Simulation summary

Task: estimate the PBEsol on HSE06 bands+SOC result for chalcopyrite GaInP₂ (I4̄2d).
Answer: isotropic average of the electron mobility at T = 300 K 3259 cm² V⁻¹ s⁻¹, mobility of electrons within the basal plane at T = 300 K 3286 cm² V⁻¹ s⁻¹, electron mobility (∥ c, 300 K) 3205 cm² V⁻¹ s⁻¹, isotropically averaged hole mobility (T = 300 K) 188.0 cm² V⁻¹ s⁻¹, basal-plane hole mobility at 300 K 185.1 cm² V⁻¹ s⁻¹ and c-axis μ_p at 300 K 193.7 cm² V⁻¹ s⁻¹
When Ga0.5In0.5P (alloy, F-43m) is measured, the electron mobility is 3000 cm²/(V s) (2e+15 carriers per cm³, 300 K, n-type, undoped), the electron mobility is 3000 cm²/(V s) (2e+15 carriers per cm³, 300 K, undoped, n-type) and the hole mobility is 40 cm²/(V s) (1e+18 carriers per cm³, 300 K, p-type, Zn-doped).